Computed values

Calculations on a free-standing (011) film of 8 cation layers cut from polar orthorhombic (Pca21) HfO2 (polar axis c, with 3 × (O replaced by 2 F) on each face per 37 Å² cell) with PBEsol on r2SCAN+rVV10 geometries (remark: not checked against measurements; includes the effect of the field from its faces' net charge) yield an energy relative to the bulk monoclinic (P21/c) phase and free HF and H2O at 0 K of -125.5 meV per cation.